{"compound": "ZrGeAs", "space_group": "P4/nmm", "method": "r²SCAN", "11 component of the elastic stiffness tensor in Voigt notation [GPa]": 226, "12 component of the elastic stiffness tensor in Voigt notation [GPa]": 67.2, "13 component of the elastic stiffness tensor in Voigt notation [GPa]": 61.5, "33 component of the elastic stiffness tensor in Voigt notation [GPa]": 224, "44 component of the elastic stiffness tensor in Voigt notation [GPa]": 44.7, "66 component of the elastic stiffness tensor in Voigt notation [GPa]": 118}